At the r2SCAN level, Ca6PdSb2Au3 (Immm) shows an average distance from Sb to its 8 nearest neighbors of 3.237 Å.